Calculated properties

crystal & system & functional & remark & mean ICOHP of the intact back bonds to Si before the modification (surface C bonded to 1 H of the added atoms) [eV] & mean ICOHP of the intact back bonds to Si after the modification (surface C bonded to 1 H of the added atoms) [eV] \\
\hline
H-saturated 4H-SiC(0001) (one H on each topmost Si) after 4.1 HCl/nm² of adsorption & 0.98 nm² cell & r²SCAN+rVV10 & a rebuilt layer, which a real surface needn't reach; from a provisional projection; on the hexagonally stacked one of this polytype's two terraces & -7.08 & -7.30 \\